Crystal; Symmetry; Case; Functional; Remark; Result
cubic intermetallic ScAl; Pm-3m, cubic; free-standing [100] nanowire (d = 0.6 nm), 5-atom Al3Sc2 repeat unit; PBEsol on rescaled r2SCAN geometries; not checked against measurements; "energy per atom relative to the bulk crystal at 0 K (excess atoms referenced to Al metal) 1.276 eV/atom; excess energy normalised by nominal surface area (T = 0 K, extra atoms referred to aluminum metal) 1.63 J/m²"
a-TiO2; -; reaction Ti-O + H2S → Ti-SH + H-O of one molecule with one Ti-O bond, at one 2.08 Å bond selected for low transition-state and product energies, attacked Ti coordinated by 5 O, leaving O by 2 Ti, Ti–O–Ti angle 143°; PBE0-D3(BJ) on r2SCAN+rVV10 geometries; "barely checked against measurements; a learned potential made the glass; other bonds change too; probably about 0.2 eV too low, to judge by coupled cluster on molecules; the search is unsure in glasses with a metal; the attacked bond doesn't fully break; includes a lasting rearrangement of the glass"; energy of the activated complex relative to the free gas and the bare glass 0.61 eV
SiCl4 on the Si-terminated (111) facet of TiSi2 (C54 structure) after preadsorption of 3.7 N(CH3)2 per nm²; -; in-plane cell area 1.36 nm²; RPBE//rev-vdW-DF2; the same calculation in rev-vdW-DF2 missed its lab check on clean surfaces; "surface binding energy of the adsorbate, Eb (negative if bound) 0.23 eV; change in adsorption energy relative to the clean surface (positive = weaker binding) 0.02 eV"
amorphous In-Ga-Zn-O (In:Ga:Zn = 2:3:1); -; "O atom (bonded to 2 In and 1 Ga; 3.38 Å from the defect) at interstitial H (charge +1; as a hydroxyl; nearest metals Ga at 2.5 Å, In at 2.6 Å, In at 2.8 Å, In at 2.8 Å and In at 3.1 Å)"; HSE06 on r2SCAN geometries; "such values missed their lab check; a learned potential made the glass"; ¹⁷O quadrupole coupling constant (C_Q) 5.53 MHz
amorphous indium gallium oxide with an atomic In:Ga ratio of 1:2; -; "O atom (bonded to 1 In and 2 Ga; 2.59 Å from the defect) at an O vacancy with one H 3.6 Å away (charge -1; as H on metal; the missing O was bonded to 1 In and 2 Ga; the metals nearest to the vacant site are In at 1.5 Å, Ga at 1.7 Å, In at 2.5 Å, Ga at 3.0 Å and Ga at 3.3 Å)"; HSE06 on r2SCAN geometries; "such values missed their lab check; a learned potential made the glass; metals trap two of the electrons, and in HSE06 such forms are almost never as stable as charge +1; the sign means little, as η is near 1"; ¹⁷O quadrupole coupling constant (C_Q) 4.04 MHz
(001) facet of monoclinic-phase HfO2, fluorinated to 7.6 bridging F per nm²; -; F atom (bonded to C, and to Hf of the surface) of intact adsorbed CHF3, θ = 0.95 nm⁻²; PBEsol ΔSCF on r2SCAN+rVV10 geometries; "not checked against measurements; one of several forms of this termination; the surface is metastable, as it has a lower form"; F 1s binding energy minus that of F bonded to C in gaseous CHF3 -0.77 eV
perovskite BaZrO3 with 6 Hf for Zr in 8 formula units; -; one quasi-random cell, stress-free, space group Pmma, pseudocubic axes a ≤ b ≤ c, single domain at 0 K and fixed strain; PBEsol; "the same calculation in r2SCAN+rVV10 missed its lab check; its symmetry isn't settled"; "isotropic average of the static dielectric tensor 45.6; static dielectric constant ε0 in the a direction 46.1; total (electronic + ionic) dielectric constant along b 46.1; εc(0) 44.6"
ordered Hf0.5Zr0.5O2; Pc, monoclinic; Y substitutional on Zr next to a Ta substitutional on Hf, polar orthorhombic phase, Hf and Zr in alternate (001) planes, charge +1, spin 1/2, about C1 symmetry, nucleus: Y with 8 O at 2.19 to 3.02 Å, part of the defect, 2.38 Å from the atom with the most spin; DD-PBE0 on HSE06 geometries; "a lower, rearranged state exists; the isotropic part lacks core polarization"; "A_iso(⁸⁹Y) 1.30 MHz; ⁸⁹Y dipolar hyperfine coupling constant T (A∥ = A_iso + 2T) -0.55 MHz"
OH-terminated α-cristobalite SiO2(101) bearing 4.9 single Si–OH groups per square nanometer; -; "C atom (in C4H11HfO3; bonded to 3 H and C; one of 2 alike) of the adsorbed product of the step O-Hf(OEt)3* + H2O → O-Hf(OH)(OEt)2* + EtOH (earlier: Hf(OEt)4 monomer binds at O-H and loses OEt as EtOH), θ = 0.61 nm⁻²"; PBEsol ΔSCF on r2SCAN+rVV10 geometries; "not checked against measurements; the product may have lower forms"; core-level C 1s binding-energy shift (relative to C bonded to 3 H and C in gaseous Hf(OEt)4) -0.15 eV
CH3CH* → CH3* + CH* on the Mo/Si-terminated tetragonal MoSi2(110) surface; -; -; harmonic transition-state theory on RPBE//rev-vdW-DF2; -; "log10 of the forward rate constant in s⁻¹ at 200 °C 3.0; log10 of the forward rate constant in s⁻¹ at 300 °C 4.7; log10 of the forward rate constant in s⁻¹ at 400 °C 6.0; log10 of the backward rate constant in site⁻¹ s⁻¹ at 300 °C and unit coverages 2.0"
orthorhombic zirconium disilicide (ZrSi2); Cmcm, orthorhombic; free-standing (001) nanofilm (thickness 1.83 nm), number of atomic layers: 10, T: 300 K, transport axis: [1-10]; RPBE on rescaled r2SCAN geometries; not checked against measurements; "ballistic conductance divided by width (Gb/W) 4.49 G₀/nm; G_ballistic/A 0.189 ×10¹⁵ S/m²; area-normalized ballistic conductance relative to bulk 0.813; σ/σ_bulk (same constant τ) 0.525"
gaseous TeBr4; -; name: tellurium tetrabromide; G0W0@ωB97X-D3(BJ)//ωB97X-D3(BJ); not checked against measurements; "binding energy of occupied level 2, counted from the highest, with levels of like energy grouped 10.2 eV; binding energy of occupied level 3, counted from the highest, with levels of like energy grouped 10.4 eV; binding energy of occupied level 4, counted from the highest, with levels of like energy grouped 11.6 eV; binding energy of occupied level 5, counted from the highest, with levels of like energy grouped 11.9 eV; binding energy of occupied level 6, counted from the highest, with levels of like energy grouped 12.2 eV; binding energy of occupied level 7, counted from the highest, with levels of like energy grouped 14.0 eV"